With r2SCAN, we obtain for Sn3GaIn2 (Cmmm, no. 65) a total DOS at the Fermi energy calculated with SOC of 0.48 per eV per atom. With r2SCAN, we obtain for Pt2HfAl (P63/mmc) a total DOS at the Fermi energy calculated with SOC of 0.39 per eV per atom and a SOC-corrected cohesive energy of 6.20 eV per atom. Calculations on FeV3Ta2 (R-3m, no. 166) with r2SCAN yield a total DOS at the Fermi energy calculated with SOC of 0.81 per eV per atom and a SOC-corrected cohesive energy of 5.74 eV per atom. Calculations on Rh3WTi4 (P4/mmm, no. 123) with r2SCAN yield a total DOS at the Fermi energy calculated with SOC of 0.82 per eV per atom and a SOC-corrected cohesive energy of 5.88 eV per atom.